Sc2NAs [R-3m]
functional: r2SCAN meta-GGA
E_form: -1.66 eV atom⁻¹

NbVTe4 [P-3m1], 4 + 4 superlattice
functional: r2SCAN+D3(BJ)
density of states N(E) averaged over approximately EF ± 0.4 eV: 0.627 states/eV per atom
spin polarization near the Fermi level: 39.45 %
maximum atom-resolved spin moment: 1.578 μ_B

GaIn3Te2S2 [Pm]
functional: DFT (PBEsol)
electron effective mass: 0.21 m0

AlCoMn2 [F-43m]
functional: DFT (PBEsol)
remark: doubtful
optical reflectivity at a wavelength of 589 nm: 68.37 %
refractive index at 193 nm: 1.681
absorption index k at 193 nm: 1.718

La2Au2AlInGa4 [Pmm2], 1 + 1 superlattice
functional: MACE-MPA-0 (machine-learned potential)
bulk modulus: 75 GPa

Sn2Hf2S2Se5Te [P3m1], superlattice, 2/2 stacking
functional: DFT-LDA
remark: doubtful: it includes the strain energy of another functional's geometry
E_form: -0.86 eV atom⁻¹

GaRbS2 [Ama2]
functional: TASK
calculated electronic band gap: 4.59 eV

PdCoSi2 [P21]
functional: LAK
density of states N(E) averaged over approximately EF ± 0.4 eV: 0.360 states/eV per atom

CoSe, two-dimensional (2D) nanosheet, two stacked monolayers, same orientation, selenium over hollow sites
functional: r2SCAN+rVV10
density of states N(E) averaged over approximately EF ± 0.2 eV: 0.853 states/eV per atom
interlayer binding energy Eb of the two sheets: 0.359 J m⁻²

MgCaSrH6 [P-3m1], superlattice, 2/2 stacking
functional: rSCAN
remark: doubtful: it includes the strain energy of another functional's geometry
E_form: -0.52 eV atom⁻¹

SnCdPb2Se2S2 [P2/m], superlattice, 2/2 stacking
functional: HSE06 hybrid DFT
calculated electronic band gap: 0.00 eV

AuCuBa4As2 [P4/mmm], superlattice, 1/1 stacking
functional: AM05
remark: doubtful: it includes the strain energy of another functional's geometry
E_form: -0.72 eV atom⁻¹

NbMo5 [C2/m]
functional: PET-OMat-S (machine-learned potential)
G_Hill: 99.31 GPa
VRH Young's modulus: 261.2 GPa
highest phonon frequency at q = 0 for the cell used in the calculation: 257.8 1/cm
polycrystalline Poisson's ratio ν (Hill average): 0.315
polycrystalline longitudinal sound velocity: 6.127 km/s
shear sound speed (polycrystalline): 3.184 km/s

TiZrSi2 [Pmn21]
functional: r2SCAN meta-GGA
density of states N(E) averaged over approximately EF ± 0.4 eV: 0.340 states/eV per atom

Ti2Ni [I4/mmm]
functional: r2SCAN meta-GGA
density of states N(E) averaged over approximately EF ± 0.4 eV: 0.811 states/eV per atom

Ti3Ta3Ge2 [R32], superlattice, 1/1 stacking
functional: PET-MAD-S 1.6 (machine-learned potential)
G_Hill: 63.65 GPa
VRH Young's modulus: 164.9 GPa
highest phonon frequency at q = 0 for the cell used in the calculation: 298.6 1/cm
polycrystalline Poisson's ratio ν (Hill average): 0.295
polycrystalline longitudinal sound velocity: 4.555 km/s
shear sound speed (polycrystalline): 2.454 km/s